| Formula | Case | Theory | Remark | Forward activation energy from the local minimum immediately preceding the transition state [eV] | Barrier of the reverse reaction from the nearest minimum on the product side of the transition state [eV] |
|---|---|---|---|---|---|
| reaction PhEt* → cyclo[C(CHCH3)CHCHCHCHCH]* + H* on Ru(0001) | PhEt: ethylbenzene | non-spin-polarized r2SCAN+rVV10//rev-vdW-DF2 | the same calculation in rev-vdW-DF2 missed its lab check; these minima needn't be the lowest | 0.081 | 0.623 |
| CH₃CH₂CHC* → CH₃CHCHC* + H* reaction on NiSi(111) | - | non-spin-polarized r2SCAN+rVV10//rev-vdW-DF2 | the same calculation in rev-vdW-DF2 missed its lab check; these minima needn't be the lowest | 1.255 | 0.529 |
| the reaction MoBr2* → MoBr* + Br* on Mo(110) | - | non-spin-polarized r2SCAN+rVV10//rev-vdW-DF2 in VASP | the same calculation in rev-vdW-DF2 missed its lab check; these minima needn't be the lowest | 0.240 | 0.398 |